DFT results

Compound & Symmetry & Method & Mean Fermi velocity [10⁵ m/s] & Spin polarisation near the Fermi level [%] & Largest spin moment on one atom [μB] \\
\hline
FeIrCuZn & F4̄3m & PBEsol & 3.117 & -57.13 & 2.749 \\